Computed values

unpassivated W(110) surface, reaction Co(C5H5)(CO)* → Co(C5H5)* + CO* (further dissociation; following CoCp(CO)2 → Co(C5H5)(CO)* + CO*; the grafted Co is bonded to four W of the surface), 1.13 nm² cell by r2SCAN+rVV10 => QTAIM (Bader) charge of the reacting Co atom at the transition state 0.00 e, QTAIM (Bader) charge of the reacting C atom at the transition state 0.10 e